thermal ALD of Ir on Ir(111) from Ir(MeCp)(cod), then O2, then CH3OH, doses: 10 Pa for 2 s then 100 Pa for 10 s then 100 Pa for 10 s, with 5 s purges, cod: 1,5-cyclooctadiene by a mean-field microkinetic model on rev-vdW-DF2 (worse than guessing on published processes) (remark: this model missed its lab check; the model has no sink for the precursor's carbon, so any that stays limits growth; self-limited growth) -> net Ir atom uptake per ALD cycle at 300 °C 0.45 atoms/nm²